Mn₂P₃ (No. 12); r2SCAN; Curie Weiss temperature: 66 K
Ag₂FeF₆ (No. 12); r2SCAN; spin wave stiffness: 199 meV Å²; exchange stiffness: 2.6 pJ/m
lutetium niobate (LuNbO₄) (No. 12), temperature: 600 K; r2SCAN; lattice thermal conductivity (a): 1.6 W/(m K); lattice thermal conductivity (b): 4.7 W/(m K); lattice thermal conductivity (c): 1.8 W/(m K)
ilmenite sodium bismuthate, holes; HSE06 + SOC (remark: The holes are so heavy that they may hop rather than move in bands, which the calculation assumes); Seebeck coefficient at 600 K (doping 1e+18 per cm³): 896 μV/K; Seebeck coefficient at 600 K (doping 1e+19 per cm³): 697 μV/K; Seebeck coefficient at 600 K (doping 1e+20 per cm³): 499 μV/K; Seebeck coefficient at 600 K (doping 1e+21 per cm³): 301 μV/K
SnIr₂Te₆ (No. 12); r2SCAN+rVV10; field gradient Vzz (Ir): -11.7 ×10²¹ V/m²; field gradient's asymmetry (Ir): 0.85; quadrupole coupling size (Ir): 230 MHz; highest NQR line (Ir): 128 MHz
K₂TcBr₄Cl₂ (No. 12); r2SCAN + SOC; orbital moments (spins along [0.84 0 1], Tc): 0.037 μB; orbital moments (spins along [0 1 0.04], Tc): 0.000 μB; orbital moments (spins along [0 1 0.04], Br): 0.004 μB; orbital moments (spins along [0 1 0.04], Cl): 0.005 μB
PdRhO3 (Cmmm); r2SCAN; mean spins with what they induce (Rh): 1.06 μB
Li2Hg2IrO6 (C2/m); r2SCAN; field gradient Vzz (Hg): -66.1 ×10²¹ V/m²; field gradient's asymmetry (Hg): 0.09
C14 HfAl₂; HSE06 + SOC; undoped Seebeck coefficient with scattering by density of states (300 K): -7 μV/K
SrMnSbO₆ (No. 149); r2SCAN; spin wave stiffness: 355 meV Å²; exchange stiffness: 2.3 pJ/m
SrTiSiO₅ (No. 15), conduction electrons; HSE06 + SOC; Seebeck coefficient at 300 K (doping 1e+18 per cm³): -712 μV/K; Seebeck coefficient at 300 K (doping 1e+19 per cm³): -514 μV/K; Seebeck coefficient at 300 K (doping 1e+20 per cm³): -317 μV/K; Seebeck coefficient at 300 K (doping 1e+21 per cm³): -129 μV/K
ordered Ba₀.₅Sr₀.₅Au (No. 123), Au-197 Moessbauer spectrometry; r2SCAN; quadrupole splitting (Au): -0.04 mm/s; field gradient Vzz (Au): -0.34 ×10²¹ V/m²; field gradient's asymmetry (Au): 0.00